Tc4Os3Al (space group P4/mmm); DFT-r2SCAN (remark: the magnetic order is undecided); largest atomic moment 0.37 μB; magnetisation 0.00 T; size of the spin polarisation at Fermi level 0.00 %; lead of parallel spins over the best other order -3 meV per magnetic atom
Al2MnNiRh (space group No. 107); DFT-r2SCAN (remark: the magnetic order is undecided); largest atomic moment 3.56 μB; magnetisation 0.71 T; size of the spin polarisation at Fermi level 33 %; lead of parallel spins over the best other order 1 meV per magnetic atom
Se3V2 (space group No. 12); r2SCAN+rVV10 (remark: the magnetic order is undecided); largest atomic moment 1.88 μB; magnetisation 0.00 T; size of the spin polarisation at Fermi level 0.00 %; lead of parallel spins over the best other order -0.6 meV per magnetic atom
AgAsInO5 (space group No. 12); r2SCAN+rVV10; largest atomic moment 0.41 μB; magnetisation 0.00 T; lead of parallel spins over the best other order -22 meV per magnetic atom
Ba2C (space group No. 14); DFT-r2SCAN; largest atomic moment 0.61 μB; magnetisation 0.00 T; size of the spin polarisation at Fermi level 0.00 %; lead of parallel spins over the best other order -8.5 meV per magnetic atom
AlNb2ScTe6 (space group No. 156); r2SCAN+rVV10 (remark: the magnetic order is undecided); largest atomic moment 0.49 μB; magnetisation 0.02 T; size of the spin polarisation at Fermi level 69 %; lead of parallel spins over the best other order 0.0 meV per magnetic atom
Fe5Ir7 (space group No. 65); DFT-r2SCAN; largest atomic moment 3.06 μB; magnetisation 0.16 T; size of the spin polarisation at Fermi level 8 %; lead of parallel spins over the best other order -64 meV per magnetic atom
GeLi8Mn3O9 (space group No. 8); r2SCAN+U (remark: the magnetic order is undecided); largest atomic moment 3.94 μB; magnetisation 0.26 T; lead of parallel spins over the best other order -145.1 meV per magnetic atom
Ta2TcO7 (space group I-4m2); DFT-r2SCAN; largest atomic moment 1.56 μB; magnetisation 0.00 T; lead of parallel spins over the best other order -103 meV per magnetic atom
Fe15O24Sc (space group No. 148); r2SCAN+U; largest atomic moment 3.99 μB; magnetisation 0.14 T; lead of parallel spins over the best other order -117 meV per magnetic atom
InRuO3 (space group Cmcm); DFT-r2SCAN; largest atomic moment 0.60 μB; magnetisation 0.00 T; lead of parallel spins over the best other order -9 meV per magnetic atom
BaCo2N2Sn (space group No. 2); DFT-r2SCAN (remark: the magnetic order is undecided); largest atomic moment 2.03 μB; magnetisation 0.38 T; size of the spin polarisation at Fermi level 23 %; lead of parallel spins over the best other order 0.0 meV per magnetic atom
BaZr4Si2 (space group P42/mnm); DFT-r2SCAN (remark: the magnetic order is undecided); largest atomic moment 0.30 μB; magnetisation 0.00 T; size of the spin polarisation at Fermi level 0.00 %; lead of parallel spins over the best other order -9 meV per magnetic atom
Fe8O9(OH)6 (space group C2); HSE06+D3; largest atomic moment 4.00 μB; magnetisation 0.00 T; lead of parallel spins over the best other order -182 meV per magnetic atom
Fe2O5SiSr (space group No. 2); r2SCAN+U; largest atomic moment 3.48 μB; magnetisation 0.00 T; lead of parallel spins over the best other order -31 meV per magnetic atom
As3Sc3Sr (space group No. 160); DFT-r2SCAN (remark: the magnetic order is undecided); largest atomic moment 0.07 μB; magnetisation 0.02 T; size of the spin polarisation at Fermi level 34 %; lead of parallel spins over the best other order 0.0 meV per magnetic atom
CoGa6Mn (space group No. 65); DFT-r2SCAN; largest atomic moment 1.72 μB; magnetisation 0.00 T; size of the spin polarisation at Fermi level 0.00 %; lead of parallel spins over the best other order -45 meV per magnetic atom
Nb2O7Sm2 (space group No. 227); DFT-r2SCAN (remark: 4f moments left out; the magnetic order is undecided); largest atomic moment 0.44 μB; magnetisation 0.00 T; size of the spin polarisation at Fermi level 0.00 %
Mn2N2Sr (space group No. 139); DFT-r2SCAN; largest atomic moment 3.21 μB; magnetisation 0.00 T; lead of parallel spins over the best other order -592 meV per magnetic atom
LaO6Ti3 (space group No. 2); r2SCAN+U; largest atomic moment 0.82 μB; magnetisation 0.00 T
TiW2O6 (space group P-421m); r2SCAN+U; largest atomic moment 1.01 μB; magnetisation 0.00 T; size of the spin polarisation at Fermi level 0.00 %
MnAl9Si2 (space group P-3m1); DFT-r2SCAN; largest atomic moment 2.85 μB; magnetisation 0.00 T; size of the spin polarisation at Fermi level 0.00 %; lead of parallel spins over the best other order -7 meV per magnetic atom
AuCuNi2Pd4 (space group No. 123); DFT-r2SCAN; largest atomic moment 0.93 μB; magnetisation 0.27 T; size of the spin polarisation at Fermi level 59 %; lead of parallel spins over the best other order 8 meV per magnetic atom
Mn4HTe2Br3 (space group P2221); r2SCAN+rVV10; largest atomic moment 4.31 μB; magnetisation 0.00 T; lead of parallel spins over the best other order -202 meV per magnetic atom